{"formula": "SnCdAg₂Te₄", "sg": "I4̄2m, #121", "xc": "HSEsol", "formation energy [eV/atom]": -0.3}
{"formula": "InMg₂CuS₄", "sg": "I4̄2m, #121", "xc": "HSEsol", "formation energy [eV/atom]": -1.1}
{"formula": "Ti₂ScN", "sg": "Cmmm, #65", "xc": "r²SCAN", "formation energy [eV/atom]": -1.0}
{"formula": "USr₂NaF₈", "sg": "I4/mmm, #139", "xc": "r2SCAN+U", "formation energy [eV/atom]": -3.9}